Calculated properties

Sn (P63/mmc); PBE; density: 5.366 g/cm³; mean distance to the nearest neighbour: 2.874 Å; lattice constant a: 4.700 Å; lattice constant c: 15.36 Å; mean distance from the Sn site to its 4 nearest neighbours: 2.879 Å [experimental value: Sn (white tin (β, body-centred tetragonal), I41/amd): density = 7.3 g/cm³]